## Mg<sub>4</sub>PdO<sub>6</sub> (magnesium palladium oxide) in No. 167
DFT (PBE) results
effective mass of electrons: 0.57 mₑ